Simulation summary

- P63/mmc CaIn2P2(0001)/I4/mmm lithium cyanamide (101) interface: r²SCAN+rVV10 with HSE06 band edges valence band offset of CaIn2P2 with respect to Li2CN2 2.78 eV, conduction band offset of CaIn2P2 with respect to Li2CN2 -1.00 eV